Calculated properties

crystal; symmetry; case; method; remark; result
Al₃Ga₂As₅; Cm, monoclinic; silicon atom occupying a gallium lattice site (Si_Ga) (site 2 of 2), site fraction 1/6; rVV10; doubtful: it includes the strain energy of another functional's geometry; energy of substitution 1.42 eV
RuZrO₄; Cmmm, orthorhombic; -; r2SCAN; -; largest on-site spin moment 1.149 μB
Sn₂CSi; P4̄m2, tetragonal; gallium atom occupying a tin lattice site (Ga_Sn), site fraction 1/16; PET-MAD-S 1.6 (machine-learned potential); -; energy of substitution -0.42 eV
Sn3GeO8; Cmmm; neutral Sn vacancy (site 1 of 2), 48-atom cell, from the pure elements; PBEsol; -; formation energy 12.05 eV
GaSc2AlN4; Pm; -; PET-OMat-S (machine-learned potential); -; "Hill shear modulus 54.21 GPa; Hill Young's modulus EH 145.0 GPa; highest Γ-point phonon frequency of the simulation cell 676.3 cm-1"
LaIrSi3; I4mm; neutral O interstitial, 25-atom cell, from the pure elements; r2SCAN; doubtful: it includes the strain energy of another functional's geometry; formation energy -2.86 eV
GaAl3PAs3; Cm; (010) surface, 4.0 Å film; PBEsol+D3(BJ); -; ionization energy 5.59 eV
full-Heusler SnCo₂V (110); -; 6.4 Å slab; RPBE; -; magnetic moment 0.41 Bohr magnetons per atom
AlIn₂As₃ (100); I4̄m2, tetragonal; 8.5 Å slab; PBE; -; electron affinity (EA) 4.00 eV
Si₂CGe; P4̄m2, tetragonal; neutral vacant carbon site (Va_C), 32-site supercell; GFN1-xTB (tight binding); -; DOS within ~0.4 eV of EF 0.266 states/eV per atom
Ge₂Si₃C₃Sn₂; R3m, rhombohedral; indium atom occupying a germanium lattice site (In_Ge) (site 2 of 2), x_In = 12.5%; PBEsol; -; "unit cell dimension a 3.583 Å; c 45.38 Å; average distance from the dopant site to its 4 nearest neighbors 2.471 Å; per-atom volume change ΔV/V0 1.008 %"
AlIn₂PSb₂ (112̄0); P3m1, trigonal; 6.5 Å slab; LDA; doubtful: it includes the strain energy of another functional's geometry; E_surf 0.52 J/m2